Crystal  Space group  Case  Method  Remark  Formation energy [eV]
ordered Zr0.5Ti0.5SiSe  P4mm  neutral Se on the Si site (SeSi), 24-site supercell, all Δμ = 0 relative to the elemental phases  DFT-PBEsol  -  0.65
AgAuSn  F-43m  neutral Sn on the Ag site (SnAg), 24-site supercell, all Δμ = 0 relative to the elemental phases  MACE-MPA-0 (machine-learned potential)  -  -0.31
Sr2Ti2O5  P4/mmm  neutral interstitial Sr (Sr_{i}), 36-site supercell, all Δμ = 0 relative to the elemental phases  DFT-HSE06  doubtful: it includes the strain energy of another functional's geometry  8.40
Y9Al3N2  P-3m1  neutral Al on the Y site (AlY) (13-fold site), 28-site supercell, all Δμ = 0 relative to the elemental phases  DFT-HSE06  doubtful: it includes the strain energy of another functional's geometry  0.29
ordered In0.4Ga0.6As0.8Sb0.2  Cm  neutral Ga vacancy defect (VGa) (next to 2 As and 2 Sb), 30-site supercell, all Δμ = 0 relative to the elemental phases  optB86b-vdW  doubtful: it includes the strain energy of another functional's geometry  2.20
ordered In0.875Ga0.125As0.75Sb0.25  Pm  neutral O at an interstitial site (O_{i}), 32-site supercell, all Δμ = 0 relative to the elemental phases  DFT-PBEsol  -  -1.21
In2Ga4PAs5  Cm  neutral In vacancy (next to 2 As and 2 P), 36-atom cell, from the pure elements  rev-vdW-DF2  doubtful: it includes the strain energy of another functional's geometry  3.07
In3GaAl3As7  Imm2  neutral As vacancy (site 6 of 7), 28-atom cell, from the pure elements  PET-MAD-S 1.6 (machine-learned potential)  -  2.99
Ca3Au4Ge2  C2/m  neutral Au vacancy defect (VAu) (9-fold site), 36-site supercell, all Δμ = 0 relative to the elemental phases  DFT-r2SCAN  -  1.47
Pd8Zn2As  Immm  neutral Zn on the Pd site (ZnPd) (next to 8 Pd and 4 Zn), 33-site supercell, all Δμ = 0 relative to the elemental phases  r2SCAN+SOC  doubtful: it includes the strain energy of another functional's geometry  -0.73
Au7Sb3  P-1  neutral Au-on-Sb antisite (10-fold site), 30-atom cell, Au-rich  SevenNet-l3i5 (machine-learned potential)  -  0.06
ScNi2P2  I4/mmm  neutral Sc-on-Ni antisite, 25-atom cell, from the pure elements  DFT (LDA)  doubtful: it includes the strain energy of another functional's geometry  1.50
YScPt4Al2  P-6m2  neutral Pt vacancy (next to 3 Al, 4 Pt, 3 Sc and 1 Y), 32-atom cell, from the pure elements  SG4  doubtful: it includes the strain energy of another functional's geometry  2.55
BaCa2Zn2Ga2  R-3m  neutral Ga vacancy, 28-atom cell, from the pure elements  MACE-MPA-0 (machine-learned potential)  -  1.57
Ba4Hf3TiO12  Amm2  neutral O vacancy (site 1 of 5), 40-atom cell, from the pure elements  DFT-HSE06  doubtful: it includes the strain energy of another functional's geometry  6.99
Ta2Ru  Cmcm  neutral Ru-on-Ta antisite (next to 6 Ru and 8 Ta), 36-atom cell, Ru-rich  DFT-PBEsol  -  0.25